DFT results

r2SCAN+rVV10 gives InB2N3 [C2/m] a ⟨d⟩ from the In site to its 3 NNs of 2.088 Å.